Calculated properties

V₂TcSi (space group #216); PBEsol; computed band gap Eg: 0.00 eV
Sr₂CuSiI (space group #194); r²SCAN+rVV10; formation energy from the elements: -0.94 eV atom⁻¹
AlB (space group Cmcm); r2SCAN; formation energy from the elements: 0.14 eV atom⁻¹
MgNi7Ti4O16 (space group R-3m), (10-14) surface; r2SCAN; surface energy per unit area: 1.28 J/m^2
CsAgZn12Al2 (space group Amm2); r²SCAN+rVV10; computed band gap Eg: 0.00 eV
Pd₄Cu₃Hg₈ (space group #139); r2SCAN; formation energy from the elements: -0.02 eV atom⁻¹
HfMo₆S₁₄Cl₁₂ (space group #12); r²SCAN+D4; mass density: 3.43 g cm⁻³
MgPt2Sn3 (space group P-4m2), (112) surface; r2SCAN; surface energy per unit area: 0.91 J/m^2
ZnIn₂SiP₄(010) surface (space group #7); the study of adsorption in HSE06 (starting from r²SCAN+rVV10's structures); hydrogen adsorption energy calculated with the HSE06 hybrid functional: 0.23 eV
BaPbSe₂ (space group #15); G0W0 with spin-orbit coupling; computed band gap Eg: 2.15 eV
Au₂Zn(101̄0) surface (space group #164); r2SCAN; surface energy per unit area: 0.84 J/m^2
Ba₃ScBi₃ (space group #64); r²SCAN+rVV10; formation energy from the elements: -1.11 eV atom⁻¹